Computed values

A surface O atom (bonded to H and Hf, and to Fe of the adsorbate; accepting an H bond from O; 0.1 Å above the adsorbate-free surface's top heavy atom) beside the adsorbed product of the step Fe(CO)5 → Fe(CO)4* + CO on hydroxylated monoclinic HfO$_{2}$ (-111) facet with 2.3 terminal OH and 2.3 μ-OH groups per nm² (coverage = 0.76/nm2) was studied in r2SCAN on r2SCAN+rVV10 geometries (remark: the product may have lower forms; less sure, as electrons probably drifted into a level that the hole pulls down), where its Bader charge on O in the core-hole state, including the charge of the hole equals -0.83 e.
Within r2SCAN, a C–Nb defect pair (C$_{\mathrm{O}}$–Nb$_{\mathrm{Zr}}$) in monoclinic ZrO$_{2}$ (#14) (q = -1, 4-fold coordinated O site, host O–Zr bond lengths 2.15–2.27 Å) is found to have an average Bader charge of 2 O atoms 2.3 Å from the defect center (lower-valued of 2 types at that distance) of -1.33 e, a Bader charge on a single O atom at 2.3 Å from the defect centre, the higher of 2 distinct values there of -1.27 e, a Bader effective charge of an individual O atom at a distance of 2.6 Å from the defect center of -1.27 e, a 2-atom average of the Zr net atomic charge (Bader) at 2.7 Å from the defect center of 2.54 e, a Bader effective charge of an individual O atom at a distance of 2.7 Å from the defect center of -1.33 e and a Bader effective charge of an individual Zr atom at a distance of 3.1 Å from the defect center of 2.58 e.